Simulation summary

Calculations on BiIn2GaS6 (P21/m) (at 300 K) with r2SCAN+rVV10 yield a frequency below which heat is carried in 100 nm grains (50%) of 48 cm-1 and a frequency below which heat is carried in 100 nm grains (90%) of 140 cm-1.
Calculations on Sr₅Bi₂Te₂S₆ (P-3m1) (T/K = 300) with r2SCAN+rVV10 yield a frequency below which heat is carried in 100 nm grains (50%) of 58 cm-1 and a frequency below which heat is carried in 100 nm grains (90%) of 147 cm-1.
Calculations on GaVO₃ (Cmcm) (T/K = 300) with r2SCAN+U yield a frequency below which heat is carried in 100 nm grains (50%) of 143 cm-1 and a frequency below which heat is carried in 100 nm grains (90%) of 295 cm-1.
With r²SCAN, we obtain for MgNb₂S₄ (Pnnm) (T/K = 300) a frequency below which heat is carried in 100 nm grains (50%) of 118 cm-1 and a frequency below which heat is carried in 100 nm grains (90%) of 176 cm-1.
With r2SCAN+rVV10, we obtain for ZrSnO₃ (R-3) (T/K = 300) a frequency below which heat is carried in 100 nm grains (50%) of 61 cm-1 and a frequency below which heat is carried in 100 nm grains (90%) of 164 cm-1.
With r²SCAN, we obtain for PdAs₂O₆ (P-31m) (T/K = 300) a frequency below which heat is carried in 100 nm grains (50%) of 110 cm-1 and a frequency below which heat is carried in 100 nm grains (90%) of 346 cm-1.
Calculations on zincospiroffite (Zn₂Te₃O₈) (T/K = 300) with r²SCAN yield a frequency below which heat is carried in 100 nm grains (50%) of 47 cm-1 and a frequency below which heat is carried in 100 nm grains (90%) of 276 cm-1.
Calculations on SrAl2GeO6 (C2/c) (at 600 K) with r²SCAN yield a frequency below which heat is carried in 100 nm grains (50%) of 105 cm-1 and a frequency below which heat is carried in 100 nm grains (90%) of 507 cm-1.
Calculations on double perovskite Ca₂FeOsO₆ (T/K = 300) with r2SCAN+U yield a frequency below which heat is carried in 100 nm grains (50%) of 86 cm-1 and a frequency below which heat is carried in 100 nm grains (90%) of 225 cm-1.
Calculations on ThNI (P4/nmm) (T/K = 600) with r2SCAN+rVV10 yield a frequency below which heat is carried in 100 nm grains (50%) of 73 cm-1 and a frequency below which heat is carried in 100 nm grains (90%) of 447 cm-1.
With r²SCAN, we obtain for La₄Ga₆O₁₅ (Ima2) (T/K = 300) a frequency below which heat is carried in 100 nm grains (50%) of 56 cm-1 and a frequency below which heat is carried in 100 nm grains (90%) of 299 cm-1.
Calculations on ErFeO₃ (Pnma) (T/K = 600) with r2SCAN+U yield a frequency below which heat is carried in 100 nm grains (50%) of 71 cm-1 and a frequency below which heat is carried in 100 nm grains (90%) of 348 cm-1.
With r²SCAN, we obtain for Mg2SiO4 (Fd-3m) (at 300 K) a frequency below which heat is carried in 100 nm grains (50%) of 197 cm-1 and a frequency below which heat is carried in 100 nm grains (90%) of 379 cm-1.
Calculations on Ag₂MgMnO₄ (P2/m) (T/K = 300) with r2SCAN+U yield a frequency below which heat is carried in 100 nm grains (50%) of 144 cm-1 and a frequency below which heat is carried in 100 nm grains (90%) of 335 cm-1.
With r2SCAN+rVV10, we obtain for KMnBi (P4/nmm) (at 300 K) a frequency below which heat is carried in 100 nm grains (50%) of 38 cm-1 and a frequency below which heat is carried in 100 nm grains (90%) of 102 cm-1.
Calculations on AlAsTe (Pca21) (at 300 K) with r²SCAN yield a frequency below which heat is carried in 100 nm grains (50%) of 70 cm-1 and a frequency below which heat is carried in 100 nm grains (90%) of 108 cm-1.
Calculations on ZnIn2SeS3 (P1) (at 600 K) with r2SCAN+rVV10 yield a frequency below which heat is carried in 100 nm grains (50%) of 42 cm-1 and a frequency below which heat is carried in 100 nm grains (90%) of 79 cm-1.
With r²SCAN, we obtain for NaGaGe2O6 (C2/c) (at 300 K) a frequency below which heat is carried in 100 nm grains (50%) of 78 cm-1 and a frequency below which heat is carried in 100 nm grains (90%) of 247 cm-1.
Calculations on pyrochlore Y2Ge2O7 (Fd-3m) (at 600 K) with r²SCAN yield a frequency below which heat is carried in 100 nm grains (50%) of 88 cm-1 and a frequency below which heat is carried in 100 nm grains (90%) of 341 cm-1.
With r2SCAN+rVV10, we obtain for Pa₂N₃Cl (C2/m) (T/K = 600) a frequency below which heat is carried in 100 nm grains (50%) of 61 cm-1 and a frequency below which heat is carried in 100 nm grains (90%) of 460 cm-1.
Calculations on BiCoSeO₆ (P-31c) (T/K = 600) with r2SCAN+U yield a frequency below which heat is carried in 100 nm grains (50%) of 128 cm-1 and a frequency below which heat is carried in 100 nm grains (90%) of 378 cm-1.
With r²SCAN, we obtain for ZnCo₂Te₄ (Fd-3m) (T/K = 600) a frequency below which heat is carried in 100 nm grains (50%) of 49 cm-1 and a frequency below which heat is carried in 100 nm grains (90%) of 109 cm-1.
With r²SCAN, we obtain for MgNb₂O₆ (P2₁/c) (T/K = 600) a frequency below which heat is carried in 100 nm grains (50%) of 87 cm-1 and a frequency below which heat is carried in 100 nm grains (90%) of 335 cm-1.
With r²SCAN, we obtain for SnIrSe (P2₁/c) (T/K = 600) a frequency below which heat is carried in 100 nm grains (50%) of 70 cm-1 and a frequency below which heat is carried in 100 nm grains (90%) of 125 cm-1.